First-principles data

When a tetragonal silicon disulfide(1 1 0) slab (thickness t = 13.4 Å) is calculated with HSE06, the computed band-gap energy is 3.5 eV.